DFT results

r2SCAN+rVV10 run on Ga5Sb3N7As (P3m1) finished: density ρ = 5.819 g/cc, mean nearest-neighbor separation = 2.013 Å, lattice parameter a = 3.242 Å, lattice parameter c = 27.81 Å, average Sb-site bond length (4 nearest neighbors) = 2.430 Å
r2SCAN run on TaNb3Ru2Si4 (Cm) finished: density ρ = 8.594 g/cc, mean nearest-neighbor separation = 2.477 Å, lattice parameter a = 8.649 Å, b = 5.170 Å, lattice parameter c = 7.402 Å, lattice parameter β (conventional cell) = 115.3 degrees
r2SCAN run on NbVRu3Sn2 (R3m) finished: density ρ = 9.617 g/cc, mean nearest-neighbor separation = 2.649 Å, lattice parameter a = 4.376 Å, lattice parameter c = 21.38 Å, d_avg (Sn site to first-shell neighbours) = 2.895 Å
rev-vdW-DF2 run on Ca2TeSeS2 (Pmm2) finished: density ρ = 3.829 g/cc, mean nearest-neighbor separation = 2.809 Å, lattice parameter a = 3.926 Å, b = 3.959 Å, lattice parameter c = 9.792 Å, average Ca-site bond length (9 nearest neighbors) = 3.250 Å
r2SCAN run on InN (F-43m) finished: density ρ = 6.828 g/cc, mean nearest-neighbor separation = 2.167 Å, lattice parameter a = 5.004 Å, minimum distance from In to any other atom = 2.167 Å; vs measured: density 6.97 g/cm³ (cubic, X-ray), a = 4.98 Å (cubic, 300 K)
rev-vdW-DF2 run on V2RhS4Se2 (P3m1) finished: density ρ = 4.919 g/cc, mean nearest-neighbor separation = 2.403 Å, lattice parameter a = 3.209 Å, lattice parameter c = 18.59 Å, average Rh-site bond length (6 nearest neighbors) = 2.521 Å
HSE06 run on rock-salt CaO (Fm-3m), +2.4% uniaxial strain along [110] finished: density ρ = 3.326 g/cc, mean nearest-neighbor separation = 2.386 Å, minimum distance from Ca to its nearest neighbors = 2.386 Å, maximum distance from Ca to its first-shell neighbors = 2.423 Å, mean transverse normal strain = -0.501 %; vs measured: unstrained CaO (lime, cubic, Fm-3m): density 3.4 g/cm³
PBEsol run on Mn2Pd4InSn (R-3m), spins antiparallel between neighbouring (10-10) planes finished: density ρ = 10.12 g/cc, mean nearest-neighbor separation = 2.726 Å
r2SCAN run on Sc2RuPt (Fm-3m) finished: density ρ = 9.495 g/cc, mean nearest-neighbor separation = 2.799 Å, lattice parameter a = 6.464 Å, average Pt-site bond length (8 nearest neighbors) = 2.799 Å
r2SCAN run on MnCu14Ge (P4/mmm) finished: density ρ = 8.877 g/cc, mean nearest-neighbor separation = 2.538 Å, lattice parameter a = 5.144 Å, lattice parameter c = 7.190 Å, average Ge-site bond length (12 nearest neighbors) = 2.582 Å
r2SCAN run on SiC (P4122) finished: density ρ = 2.997 g/cc, mean nearest-neighbor separation = 1.827 Å, lattice parameter a = 4.514 Å, lattice parameter c = 4.362 Å, average C-site bond length (4 nearest neighbors) = 1.827 Å; vs measured: SiC (4-layer polytype, P63mc): density 3.2 g/cm³ (ceramic, sintered, mixed 4H/6H, powder with 1.69 wt% O)
PBEsol run on Fe5CoNi (R3m), (10-10) biaxial strain, ε = +4.5% (remark: doubtful: the cells may differ in a second way, such as a distortion that only some of them made, so their differences needn't come from the stated change) finished: density ρ = 8.834 g/cc, mean nearest-neighbor separation = 2.413 Å, minimum distance from Co to its nearest neighbors = 2.413 Å, maximum distance from Co to its first-shell neighbors = 2.658 Å, strain along the (10-10) plane normal = -2.728 %
PBEsol run on Ag2GaBSe4 (I-42m) finished: density ρ = 5.901 g/cc, mean nearest-neighbor separation = 2.260 Å
r2SCAN+D3(BJ) run on HfZrSnS6 (R-3) finished: density ρ = 4.709 g/cc, mean nearest-neighbor separation = 2.553 Å, lattice parameter a = 6.330 Å, lattice parameter c = 35.41 Å, average S-site bond length (3 nearest neighbors) = 2.559 Å
r2SCAN run on TaMoNiGa5 (Pmm2) finished: density ρ = 9.664 g/cc, mean nearest-neighbor separation = 2.596 Å, lattice parameter a = 3.632 Å, b = 3.691 Å, lattice parameter c = 8.772 Å, average Ta-site bond length (12 nearest neighbors) = 2.799 Å
rev-vdW-DF2 run on CrPt3Se8 (C2/m) finished: density ρ = 8.530 g/cc, mean nearest-neighbor separation = 2.518 Å, lattice parameter a = 10.22 Å, b = 7.472 Å, lattice parameter c = 8.239 Å, lattice parameter β (conventional cell) = 128.3 degrees
HSE06 run on Li2Ga2SiS6 (Cc) finished: density ρ = 2.706 g/cc, mean nearest-neighbor separation = 2.244 Å, lattice parameter a = 11.68 Å, b = 7.122 Å, lattice parameter c = 11.61 Å, lattice parameter β (conventional cell) = 108.2 degrees
r2SCAN run on Li2C2N2TeSe (P3m1) finished: density ρ = 2.174 g/cc, mean nearest-neighbor separation = 1.544 Å, lattice parameter a = 4.612 Å, lattice parameter c = 22.60 Å, d_avg (Li site to first-shell neighbours) = 1.931 Å
r2SCAN run on PbGe14Si (P3m1) finished: density ρ = 5.490 g/cc, mean nearest-neighbor separation = 2.464 Å, lattice parameter a = 4.043 Å, lattice parameter c = 26.76 Å, average Pb-site bond length (4 nearest neighbors) = 2.650 Å
r2SCAN run on Nb5Mo (Cmmm) finished: density ρ = 8.844 g/cc, mean nearest-neighbor separation = 2.806 Å, lattice parameter a = 4.622 Å, b = 13.93 Å, lattice parameter c = 3.270 Å, average Mo-site bond length (8 nearest neighbors) = 2.806 Å
PBEsol run on Mg2TlAl2 (P2/m) finished: density ρ = 4.934 g/cc, mean nearest-neighbor separation = 2.844 Å, lattice parameter a = 4.460 Å, b = 3.171 Å, lattice parameter c = 7.633 Å, lattice parameter β (conventional cell) = 106.9 degrees
r2SCAN run on Li2HgSiSe4 (Pmn21) finished: density ρ = 4.796 g/cc, mean nearest-neighbor separation = 2.384 Å, lattice parameter a = 8.065 Å, b = 7.118 Å, lattice parameter c = 6.736 Å, average Li-site bond length (4 nearest neighbors) = 2.537 Å
PBEsol run on Pb3SnMgTe5 (R3m) finished: density ρ = 7.398 g/cc, mean nearest-neighbor separation = 3.131 Å, lattice parameter a = 4.466 Å, lattice parameter c = 54.67 Å, average Mg-site bond length (6 nearest neighbors) = 3.017 Å
r2SCAN run on Ti4SiC2N3 (R3m) finished: density ρ = 5.004 g/cc, mean nearest-neighbor separation = 2.049 Å, lattice parameter a = 2.955 Å, lattice parameter c = 37.61 Å, average Si-site bond length (6 nearest neighbors) = 1.979 Å
r2SCAN run on In4BP5 (I-4m2) finished: density ρ = 4.604 g/cc, mean nearest-neighbor separation = 2.421 Å, lattice parameter a = 3.934 Å, lattice parameter c = 29.13 Å, average In-site bond length (4 nearest neighbors) = 2.516 Å
r2SCAN run on Zr3PtNiMnAl3 (P-6) finished: density ρ = 7.434 g/cc, mean nearest-neighbor separation = 2.571 Å, lattice parameter a = 7.087 Å, lattice parameter c = 3.407 Å, average Mn-site bond length (9 nearest neighbors) = 2.670 Å
r2SCAN run on Pd3Pt3Si8 (P2/m) finished: density ρ = 8.444 g/cc, mean nearest-neighbor separation = 2.467 Å, lattice parameter a = 6.659 Å, b = 3.818 Å, lattice parameter c = 9.012 Å, lattice parameter β (conventional cell) = 104.3 degrees
r2SCAN run on HgIn4Sb4Te (R3m) finished: density ρ = 5.985 g/cc, mean nearest-neighbor separation = 2.817 Å, lattice parameter a = 4.642 Å, lattice parameter c = 56.86 Å, average Te-site bond length (4 nearest neighbors) = 2.883 Å
HSE06 run on CsRbCa2Sb2 (P4mm) finished: density ρ = 3.514 g/cc, mean nearest-neighbor separation = 3.409 Å, lattice parameter a = 5.429 Å, lattice parameter c = 8.689 Å, average Sb-site bond length (4 nearest neighbors) = 3.180 Å
PBEsol run on NaTlIn2ICl3 (Pm) finished: density ρ = 4.856 g/cc, mean nearest-neighbor separation = 2.882 Å, lattice parameter a = 6.567 Å, b = 4.380 Å, lattice parameter c = 8.620 Å, lattice parameter β (conventional cell) = 107.8 degrees
PBEsol run on Co3NiAl4 (Im-3m) finished: density ρ = 6.256 g/cc, mean nearest-neighbor separation = 2.455 Å, lattice parameter a = 5.670 Å, average Ni-site bond length (8 nearest neighbors) = 2.455 Å
r2SCAN run on AgGaOS (P21/c) finished: density ρ = 5.140 g/cc, mean nearest-neighbor separation = 2.095 Å, lattice parameter a = 9.150 Å, b = 5.275 Å, lattice parameter c = 6.043 Å, lattice parameter β (conventional cell) = 91.14 degrees